| formula | case | functional | remark | penetration barrier through the adlayer, relative to the gas-phase molecule [eV] |
|---|---|---|---|---|
| Cu(hfac)(cod) adsorbed on Al-terminated θ-CuAl2(001) precovered with 3.8 C2H5 per nm² | 1.83 nm² cell, cod: 1,5-cyclooctadiene, hfac: hexafluoroacetylacetonate | rev-vdW-DF2 | a rough estimate, and no saddle; the path's top lies elsewhere | 0.41 |
| adsorbed H2 on Ru(0001) with preadsorbed F at 11.8 atoms/nm² | in-plane cell area 1.02 nm² | rev-vdW-DF2 | a rough estimate, and no saddle | 0.25 |
| SiH4 adsorbed on Si-terminated TaSi2(10-12) precovered with 6.5 I per nm² | in-plane cell area 1.53 nm² | RPBE//rev-vdW-DF2 | the search may have missed a lower arrangement of the layer; a rough estimate, and no saddle; the path's top lies elsewhere | 2.50 |